Calculated properties

Task: estimate the r2SCAN meta-GGA result for the (100) Pb$_{4}$GaInCu$_{2}$ surface [Ima2].
Answer: work function Φ 3.85 eV

Q: What does DFT-LDA give for the (112) PtSbAs surface [Pnma]?
A: The work function Φ is 4.92 eV.

Task: estimate the r2SCAN meta-GGA result for the (0001) surface of RaHf2N3 [P-3m1].
Answer: work function Φ 2.77 eV

Q: What does r2SCAN meta-GGA give for the (0001) Al$_{2}$HgAg$_{3}$ surface [P$\bar{6}$m2]?
A: The work function Φ is 4.30 eV.